Computed values

- monoclinic Cu2CdSiTe3S (space group Cm): r2SCAN meta-GGA magnetic moment 0.0 μB/atom
- K3In3Bi2 (space group Cmcm), (110) surface: r2SCAN meta-GGA (remark: perhaps lowered by a distortion) surface formation energy 0.2 J/m2
- orthorhombic CuHg2AlTe4 (space group Pmn21): HSE06 hybrid DFT E_form -0.4 eV atom⁻¹
- Mg4VO5 (space group C2/m), temperature: 300, mass of: V, mass: 24.3: Boltzmann equation in r2SCAN+U, with V's mass set to 24.3 (remark: without scattering by spins) κ_lat,b(300 K) from r²SCAN+U BTE calculations with the mass of one atomic species changed 39.78 W m⁻¹ K⁻¹, lattice thermal conductivity along the c axis at 300 K (BTE, r2SCAN+U, one element's mass altered) 32.47 W m⁻¹ K⁻¹